DFT results

When monoclinic BaCF in #12 is calculated with rev-vdW-DF2, the theoretical band gap is 3.26 eV. When orthorhombic CBrN in #59 (at 8 GPa) is calculated with HSE06+D3, the theoretical smallest direct gap is 6.085 eV.